First-principles data

formula & symmetry & theory & cell volume per atom [Å3/atom] \\
\hline
orthorhombic Mo$_8$WNb$_3$ & Immm, No. 71 & DFT (r2SCAN) & 16.2 \\